Computed values

Crystal; Symmetry; System; Functional; Remark; Result
Ge; -; As–vacancy complex (AsGe–VGe), at the measured lattice, charge 0, spin 1/2, about Cs symmetry, nucleus: Ge with 3 Ge at 2.47 to 2.48 Å, with the most spin; PBEsol on HSE06 geometries; "probably depends on the cell's size; sensitive to the k-mesh"; net spin on the atom (in its Voronoi cell) 0.191 electrons
Ge-doped AlAs (F-43m, 6.8×10²⁰ cm⁻³, 3.12% of As sites substituted); -; periodic array of neutral dopants, at the undoped r2SCAN lattice, no spin-orbit coupling; r²SCAN; not checked against measurements; "Fermi level below the valence band edge 0.114 eV; Fermi level below the conduction band edge 1.777 eV"
O interstitial near where Al2SiO5 meets the (0001) face of GaN; -; 0.0 Å into the amorphous Al2SiO5 from interface 2, the N face, (000-1), of GaN against Al2SiO5, bonded to 1 Al + 3 Ga at charge +2, bonded to 1 Ga + 2 Si at charge -2; HSE06; "one site in one model; shallow levels aren't counted; includes a wider rearrangement of the stack; the defect moves or rebonds away from this site; its depth differs with its charge"; "stable charge with the Fermi level at the VBM of GaN 2 e; stable charge with the Fermi level at the CBM of GaN -2 e"
rutile GeO2; P42/mnm, no. 136; As–H complex (As_Ge–H_i), charge +1, spin 1/2, about C1 symmetry, nucleus: H with 1 O at 0.99 Å, part of the defect, 2.52 Å from the atom with the most spin; HSE06; this charge is never the stable one; "isotropic ¹H hyperfine coupling a -7.26 MHz; axial ¹H hyperfine coupling b (A∥ = a + 2b) 5.18 MHz; net spin on the atom (in its Voronoi cell) 0.002 electrons; net s spin on the atom (in its PAW sphere) -0.002 electrons; net p spin on the atom (in its PAW sphere) 0.001 electrons"